DFT results

Q: What does r2SCAN+rVV10 give for a disordered solid solution of Cu0.367Pb0.633S [Fm-3m, no. 225] (remark: The cell didn't keep the structure that is given, since its atoms moved up to 2.2 Å from their sites and it was strained by 5%, so its values are those of a distorted form)?
A: The average Pb–S bond length is 2.99 Å and the average Cu–S bond length is 2.86 Å.

Task: estimate the r2SCAN with HSE06 band edges result for S on Se's site in Mg2ZnSeS2 [Cmc21] (in the growth that favours it most).
Answer: formation energy at the VBM for charge state 0 -0.03 eV